ωB97X-D3(BJ) gives the encounter complex in the gas-phase protolytic reaction of W(NH2)2Cl4 with NH3 yielding W(NH2)3Cl3 and HCl (singlet) a r_W–Cl (bond cleaved in the reaction) of 2.46 angstrom, a MBO(W–Cl) for the bond broken during the reaction of 0.80, a r_H–N (bond cleaved in the reaction) of 1.02 angstrom, a MBO(H–N) for the bond broken during the reaction of 0.94, a tungsten–nitrogen distance for the bond that the reaction forms of 2.29 angstrom and a Mayer bond order of the W–N bond formed in the reaction of 0.55. ωB97X-D3(BJ) gives the gas-phase protolysis WCl2I3 + HI → WClI4 + HCl a distance between the W and Cl atoms of the reacting bond in the first reactant of 2.30 angstrom, a Mayer bond order of the first reactant's reacting tungsten–chlorine bond of 1.11, a Hirshfeld partial charge on the W atom of the first reactant of 0.34 e, a length of the hydrogen–iodine bond that reacts in the second reactant of 1.61 angstrom and a H–I Mayer bond order in the second reactant (reacting bond) of 0.99. ωB97X-D3(BJ) gives the exit-channel complex of the gas-phase ligand exchange WCl6 + Al(N(CH3)2)3 → W(N(CH3)2)Cl5 + Al(N(CH3)2)2Cl (singlet) a r_W–Cl (bond cleaved in the reaction) of 4.29 angstrom, a MBO(W–Cl) for the bond broken during the reaction of 0.00, a r_Al–N (bond cleaved in the reaction) of 3.89 angstrom, a MBO(Al–N) for the bond broken during the reaction of 0.00, a tungsten–nitrogen distance for the bond that the reaction forms of 1.89 angstrom and a Mayer bond order of the W–N bond formed in the reaction of 1.41. ωB97X-D3(BJ) gives the transition state for the gas-phase protolysis reaction WO(OH)Cl3 + H2O → WO(OH)2Cl2 + HCl (singlet path) a breaking tungsten–chlorine bond distance of 2.91 angstrom, a Mayer bond order of the breaking W–Cl bond of 0.34, a breaking hydrogen–oxygen bond distance of 1.34 angstrom, a Mayer bond order of the breaking H–O bond of 0.31, a W···O separation in the nascent bond of 2.04 angstrom and a MBO of the forming W–O bond of 0.72. ωB97X-D3(BJ) gives the encounter complex in the gas-phase protolytic reaction of WOCl4 with CH3CH2OH yielding WO(CH3CH2O)Cl3 and HCl (singlet) a r_W–Cl (bond cleaved in the reaction) of 2.32 angstrom, a MBO(W–Cl) for the bond broken during the reaction of 1.02, a r_H–O (bond cleaved in the reaction) of 0.97 angstrom, a MBO(H–O) for the bond broken during the reaction of 0.93, a tungsten–oxygen distance for the bond that the reaction forms of 2.37 angstrom and a Mayer bond order of the W–O bond formed in the reaction of 0.26. ωB97X-D3(BJ) gives the homogeneous gas-phase protolytic reaction between WBr5 and HCl producing WBr4Cl and HBr a W-Cl distance (new bond, first product) of 2.21 angstrom, a W–Cl Mayer bond order in the first product (new bond) of 1.25, a partial atomic charge (Hirshfeld) on W in product 1 of 0.41 e, a r_H–Br (new bond in product 2) of 1.42 angstrom and a H–Br Mayer bond order in the second product (new bond) of 0.99.